Calculated properties

With CCSD(T) with a fixed core hole on r2SCAN+rVV10 geometries, we obtain for a P atom (bonded to 2 H and C) of gaseous (tert-butyl)phosphine (PH2(tBu)) (isolated molecule) a P 2p3/2 binding energy shift relative to P bonded to 3 H in gas-phase PH3 of -0.94 eV.
Calculations on a P atom (bonded to 3 Co of the surface) of reacted PCl3 (split into P (on Co) and 3 × Cl (on Co)) on adsorbate-free Co(0001) (surface concentration Γ = 1.19 nm⁻²) with PBEsol ΔSCF on r2SCAN+rVV10 geometries (remark: not checked against measurements; other products may be lower) yield a work-function-corrected P 2p3/2 binding energy shift vs. P with 3 bonded Cl neighbours in PCl3 vapour (Φ of the adsorbate-free surface added) of -6.44 eV.
Calculations on a P atom (bonded to 3 Cl, and to Al of the surface) of intact adsorbed PCl3 on pristine α-Al2O3(0001) (surface concentration Γ = 0.73 nm⁻²) with PBEsol ΔSCF on r2SCAN+rVV10 geometries (remark: not checked against measurements; at best metastable, as a reacted form is lower; less sure, as electrons probably drifted into a level that the hole pulls down) yield a P 2p3/2 binding energy shift relative to P bonded to 3 Cl in gas-phase PCl3 of -0.49 eV.